| Crystal | Symmetry | Case | Theory | net magnetic moment μ [μB per atom] |
|---|---|---|---|---|
| Re$_{3}$Fe$_{3}$Pt$_{2}$ | Amm2 | uniaxial [001] strain of -3% | GGA-PBEsol | 0.41 |